Formula  Symmetry  Case  Functional  Electron work function [eV]
tetragonal PuPd2Si2 (plutonium palladium silicide)  I4/mmm, #139  (101)-oriented surface, terminated by half a plane of Pu over Pd  r²SCAN  2.82